Relaxed structures from a DFT study of one impact of a neutral 15 eV Ar atom on initially bare Si(100), with buckled dimers (p(2×2)), after adding 10.2 Cl per nm²; incident along the normal, aimed at a point 0.1 Å from the middle of the widest gap between the top atoms, on a line that passes 0.29 Å from Cl 1.1 Å below the top and 0.60 Å from Si 3.0 Å below the top

They can include metastable forms, forms that only their symmetry keeps from distorting, and reference structures, such as a clean host or a free molecule. Many lattices were held, and may come from another functional. Learned potentials proposed many of the starting structures, and made any amorphous part.

A slab after an impact (24 Cl, 32 H and 144 Si atoms), relaxed in r2SCAN with the first 64 atoms held:
200
Lattice="10.8715 10.8715 0 -10.8715 10.8715 0 0 0 29.7" pbc="T T F"
H -1.903 3.509 2
H 3.515 3.532 2.007
H -0.791 4.621 2
H 4.622 4.638 2.007
H -4.622 6.233 2.007
H 0.791 6.251 2
H -3.515 7.339 2.007
H 1.903 7.362 2
H -7.338 8.945 2
H 3.533 8.945 2
H -1.92 8.968 2.007
H 8.951 8.968 2.007
H -6.227 10.056 2
H -0.814 10.074 2.007
H 4.644 10.056 2
H 10.057 10.074 2.007
H -10.057 11.669 2.007
H -4.644 11.687 2
H 0.814 11.669 2.007
H 6.227 11.687 2
H -8.951 12.775 2.007
H -3.533 12.798 2
H 1.92 12.775 2.007
H 7.338 12.798 2
H -1.903 14.381 2
H 3.515 14.404 2.007
H -0.791 15.492 2
H 4.621 15.51 2.007
H -4.622 17.105 2.007
H 0.791 17.123 2
H -3.515 18.211 2.007
H 1.903 18.234 2
Si 0 0 2.928
Si -2.718 2.718 2.928
Si 2.718 2.718 2.928
Si -5.436 5.436 2.928
Si 0 5.436 2.928
Si 5.436 5.436 2.928
Si -8.154 8.154 2.928
Si -2.718 8.154 2.928
Si 2.718 8.154 2.928
Si 8.154 8.154 2.928
Si -5.436 10.872 2.928
Si 0 10.872 2.928
Si 5.436 10.872 2.928
Si -2.718 13.589 2.928
Si 2.718 13.589 2.928
Si 0 16.307 2.928
Si -1.359 1.359 4.287
Si -4.077 4.077 4.287
Si 1.359 4.077 4.287
Si -6.795 6.795 4.287
Si -1.359 6.795 4.287
Si 4.077 6.795 4.287
Si -9.513 9.513 4.287
Si -4.077 9.513 4.287
Si 1.359 9.513 4.287
Si 6.795 9.513 4.287
Si -6.795 12.231 4.287
Si -1.359 12.231 4.287
Si 4.077 12.231 4.287
Si -4.077 14.948 4.287
Si 1.359 14.948 4.287
Si -1.359 17.666 4.287
Si 0.007 2.725 5.637
Si -2.718 5.433 5.63
Si 2.714 5.439 5.647
Si -5.433 8.156 5.641
Si -0.008 8.162 5.622
Si -8.16 10.882 5.627
Si -2.717 10.861 5.646
Si 2.722 10.873 5.629
Si 8.144 10.861 5.633
Si -5.428 13.576 5.638
Si 0.012 13.592 5.649
Si 5.436 13.582 5.636
Si -2.712 16.304 5.634
Si -0.001 19.024 5.632
Si 5.45 8.146 5.652
Si 2.714 16.306 5.657
Si -1.347 4.094 6.98
Si -4.091 6.766 6.986
Si 1.354 6.841 6.975
Si -6.783 9.549 6.973
Si -1.354 9.5 7.001
Si 4.1 9.544 6.978
Si -9.514 12.224 6.993
Si -4.085 12.205 7.004
Si 1.375 12.219 6.996
Si 6.772 12.201 6.986
Si -6.795 14.926 6.986
Si 4.067 14.917 7.003
Si -1.332 14.979 6.992
Si -4.069 17.628 7.011
Si 1.359 17.697 7.009
Si -1.382 20.358 6.977
Si 0.001 5.491 8.323
Si -2.73 8.123 8.331
Si -8.152 8.242 8.325
Si 2.723 8.22 8.306
Si 0.023 10.858 8.348
Si 10.818 10.882 8.305
Si -2.696 13.584 8.288
Si 8.156 13.565 8.271
Si 5.411 16.289 8.349
Si -5.466 10.872 8.402
Si 5.438 10.855 8.402
Si 2.76 13.519 8.389
Si -8.149 13.578 8.361
Si -5.445 16.264 8.36
Si 0.024 16.336 8.389
Si -2.691 18.975 8.362
Si 1.372 4.13 9.632
Si 4.05 6.836 9.618
Si -1.344 12.242 9.642
Si 6.795 14.867 9.634
Si -1.371 6.812 9.724
Si -4.097 9.456 9.693
Si 6.815 9.451 9.691
Si -9.522 9.613 9.676
Si 1.431 9.579 9.742
Si 9.475 12.234 9.667
Si -4.045 14.872 9.681
Si 1.403 14.922 9.673
Si 4.015 17.692 9.653
Si -6.757 12.285 9.826
Si -1.3 17.707 9.803
Si 4.097 12.181 9.854
Si -0.097 2.866 10.909
Si -2.737 10.861 10.935
Si -2.74 5.348 10.987
Si 2.736 5.471 10.984
Si 5.439 8.095 11.026
Si 0.055 8.193 11.009
Si 8.179 10.789 11.015
Si -8.508 11.295 11.036
Si 0.031 13.577 10.997
Si -2.714 16.249 11.03
Si 2.764 16.274 11.025
Si -5.417 8.036 11.055
Si 5.545 13.529 11.148
Si 0.124 19.112 11.132
Si -5.352 13.583 11.213
Si 2.744 10.845 11.309
Si 4.584 4.626 12.246
Si -4.548 6.15 12.156
Si -1.215 9.703 12.237
Si -4.544 17.114 12.164
Si 4.602 15.383 12.265
Si -1.518 3.978 12.376
Si 1.26 6.727 12.373
Si 9.789 9.805 12.398
Si -1.416 14.836 12.352
Si 1.391 17.565 12.447
Si 1.139 1.806 12.525
Si -4.031 12.053 12.487
Si 6.863 12.064 12.467
Si 4.084 9.225 12.556
Si 1.403 12.454 12.571
Cl -8.131 9.898 12.749
Si -6.307 8.703 13.086
Cl -2.3 8.46 13.478
Si 0.044 5.152 13.61
Si -0.439 11.438 13.63
Si -2.235 13.048 13.639
Si 0.161 15.944 13.625
Cl -2.026 19.273 13.621
Si 8.687 12.971 13.657
Si 2.944 7.46 13.802
Si 5.426 10.715 13.79
Si -0.33 0.575 13.913
Si 1.758 3.616 14.089
Si -5.195 10.639 14.05
Si 1.78 14.297 14.139
Si 3.084 17.93 14.072
Cl -4.196 6.305 14.218
Cl -4.207 17.243 14.21
Si 3.633 5.127 14.318
Si 3.733 15.635 14.434
Cl 4.053 11.995 14.677
Cl -6.665 11.891 14.779
Cl -0.62 5.974 15.382
Cl 6.42 9.898 15.379
Cl -0.505 16.683 15.43
Cl -0.279 10.594 15.498
Cl 8.051 13.675 15.505
Cl 2.405 8.389 15.564
Cl -2.72 13.625 15.553
Cl -4.08 10.152 15.689
Cl 2.458 18.971 15.744
Cl 1.371 2.745 15.933
Cl 1.252 13.523 15.985
Si 4.24 5.101 16.626
Si 4.396 15.557 16.734
Cl 5.57 6.529 17.227
Cl -5.899 14.173 17.238
Cl -5.075 6.068 17.278
Cl 5.018 13.753 17.426
Cl 2.528 5.493 17.668
Cl 2.696 16.067 17.744
